Simulation summary

DFT (PBEsol) run on Ge2LaNi [Pnma], (110) face, film 9.0 angstroms in thickness finished: surface energy = 1.22 J/m²
DFT (PBEsol) run on CaGeIr2Ti [I-4m2] (remark: without LO-TO splitting) finished: top optical phonon = 297 cm⁻¹
hybrid DFT (HSE06) run on Ga5InN5Sb [P3m1], P_N center (site 3 of 5), 1 in every 15 substituted finished: density of states within about 0.4 eV of the Fermi level = 0.101 states/eV per atom
DFT (PBEsol) run on GeN2Sn [Ima2] finished: volume = 13.8 Å³ per atom
DFT (PBEsol) run on MoN2Nb [P-31m] finished: energy of formation = -0.91 eV per atom
HSE12s run on CF2Sc2 [P-3m1], nanosheet, N = 4 layers finished: calculated smallest direct gap = 2.419 eV
MS-PBEl run on BiCu3Se4 [Pmn2_1], (110) face, film 10.4 angstroms in thickness (remark: doubtful: it includes the strain energy of another functional's geometry) finished: surface energy = 0.17 J/m²
DFT (PBEsol) run on Au3Rh2Zn4 [P-3m1], (10-10) face, film 3.7 angstroms in thickness (remark: doubtful) finished: density of states within about 0.2 eV of the Fermi level = 0.375 states/eV per atom
EV93 run on AsIn6Sb5 [Amm2] finished: density of states within about 0.4 eV of the Fermi level = 0.336 states/eV per atom
DFT (PBEsol) run on Hf4N3Zn [P6_3/mmc], Co_Zn center, 1 in every 6 substituted finished: substitution energy = 0.78 eV
DFT (r2SCAN) run on AgCd2GaSe4 [I-42m], Ge_Ga center, 1 in every 5 substituted finished: lattice constant a = 6.092 Å, lattice constant c = 11.67 Å, mean distance from the doped site to its 4 nearest neighbours = 2.509 Å, change in volume per atom = 0.853 %
DFT-LDA run on Ca2In8Rh [P4/mmm], V_In^{0} center (site 2 of 3), 33 atoms per supercell finished: density of states within about 0.4 eV of the Fermi level = 0.451 states/eV per atom
SOGGA run on C2Ti3Zn [P6_3/mmc], V_Ti^{0} center (6-fold site), 48-site supercell, all Δμ = 0 relative to the elemental phases (remark: doubtful: it includes the strain energy of another functional's geometry) finished: defect formation energy = 8.10 eV
DFT (r2SCAN) run on Ta2Nb2CrC5 [R-3m] finished: lattice constant a = 3.150 Å, lattice constant c = 37.70 Å
N12 run on AuHf3N [R-3m], P_N center, 1 in every 7 substituted (remark: doubtful: it includes the strain energy of another functional's geometry) finished: substitution energy = 3.04 eV
DFT (PBEsol) run on Co3IrPt2Ti2 [C2/m] finished: energy of mixing from Ti2Co3Ir3 and Ti2Co3Pt3 in the R-3m structure = 1.738 meV/atom, Poisson's ratio (Hill average) = 0.203, longitudinal speed of sound in a polycrystal = 5.171 km/s, transverse speed of sound in a polycrystal = 3.156 km/s, elastic Debye temperature = 441.0 K
DFT (PBEsol) run on FeZr3 [Cmcm], Mn_Fe center, 1 in every 6 substituted finished: density of states within about 0.4 eV of the Fermi level = 1.241 states/eV per atom
HISS run on F4MgMn [C2/c], (001) face, film 7.3 angstroms in thickness finished: largest spin moment on one atom = 4.376 μB
DFT (PBEsol) run on Ba4OP2 [Cmce], (110) face, film 9.7 angstroms in thickness finished: ionization potential = 2.54 eV
DFT-LDA run on Pd3Rh [I4/mmm], (100) face, film 7.7 angstroms in thickness finished: largest spin moment on one atom = 0.003 μB
AM05 run on CdMgSSe [Cm] (remark: doubtful: it includes the strain energy of another functional's geometry) finished: energy of formation = -0.93 eV per atom
DFT (r2SCAN) run on platinum dinitride [Pa-3], W_Pt center, 1 in every 8 substituted finished: lattice constant a = 4.855 Å, mean distance from the doped site to its 6 nearest neighbours = 2.104 Å, change in volume per atom = 1.652 %
hybrid DFT (HSE06) run on molybdenum diarsenide [Cmc2_1], (100) face, film 9.7 angstroms in thickness (remark: doubtful: it includes the strain energy of another functional's geometry) finished: surface energy = 2.06 J/m²
DFT (r2SCAN) run on MgO2Zn [P3m1], Sn_Zn center, 1 in every 9 substituted finished: calculated widest gap near the Fermi level = 1.477 eV, calculated gap between filled and empty levels = 1.477 eV [experiment: Mg0.5Zn0.5O (alloy): band gap = 4.5 eV (film, metastable solid solution)]
DFT (PBEsol) run on Hf2Nb2Zn [I4/mmm], (101) face, film 9.8 angstroms in thickness finished: work function = 3.58 eV
EAM (force field) run on Co3CuNi4 [P2/m] finished: volume = 11.1 Å³ per atom
rSCAN run on FeIn12Os3 [Amm2] finished: hole mass (harmonic mean over directions) = 0.753 m_e, median energy of the optical transitions = 2.787 eV
HSEsol run on Mg3Pd2RuSn3 [P-62m], Bi_Sn center, 1 in every 9 substituted finished: density of states within about 0.4 eV of the Fermi level = 0.320 states/eV per atom
DFT (r2SCAN) run on scandium sesquisulfide [Fddd], (010) face, film 5.1 angstroms in thickness finished: ionization potential = 5.97 eV
HSEsol run on C2Nb4PZn [P-6m2], Nb_Zn^{0} center, 32 atoms per supercell finished: density of states within about 0.4 eV of the Fermi level = 0.294 states/eV per atom
DFT (r2SCAN) run on Nb2CN [Imm2], (100) surface, 8.9 Å film finished: mean distance to the nearest neighbour = 2.144 Å, distance between the film's outermost nuclei = 7.290 Å, shortest distance between two atoms = 2.007 Å
DFT (r2SCAN) run on La3PtCu [C2/m], (010) surface, 8.1 Å film finished: work function = 2.88 eV